- tetragonal ordered Al0.5Ga0.5F3 (P4/mmm): PBEsol (remark: doubtful) harmonic average of the effective mass of holes over crystal directions 3.103 mₑ
- triclinic SnGeSi22 (P1): GFN1-xTB (tight binding) harmonic average of the effective mass of holes over crystal directions 0.282 mₑ, polycrystalline shear modulus in the Voigt-Reuss-Hill approximation 44.57 GPa, Hill-averaged Young's modulus 113.4 GPa, maximum phonon frequency at Γ (simulation cell) 452.8 cm⁻¹, mixing energy relative to GeSi11 and SnSi11 in the Cm structure -9.916 meV/atom, Poisson's ratio (Hill) 0.272
- PbSnBr4 (C2/m): GLLB-SC (remark: doubtful) harmonic average of the effective mass of holes over crystal directions 2.286 mₑ
- monoclinic Pb6TeS2Se3 (Cm): r²SCAN (remark: doubtful) harmonic average of the effective mass of holes over crystal directions 0.380 mₑ
- tetragonal Y2AsPO8 (I-4m2): r²SCAN harmonic average of the effective mass of holes over crystal directions 3.491 mₑ, mixing energy relative to YAsO4 and YPO4 in the I41/amd structure 6.626 meV/atom
- 2H-WTe2 (P63/mmc), sheet, 2 layers: LDA (remark: doubtful) harmonic average of the effective mass of holes over crystal directions 2.189 mₑ
- orthorhombic ordered W0.5Mo0.5O3 (Pmn21): rev-vdW-DF2 harmonic average of the effective mass of holes over crystal directions 1.874 mₑ
- rhombohedral ordered Sn0.5Ge0.5Se0.5Te0.5 (R3m): PBEsol (remark: doubtful: the gap is so narrow that the bands may be inverted) harmonic average of the effective mass of holes over crystal directions 0.239 mₑ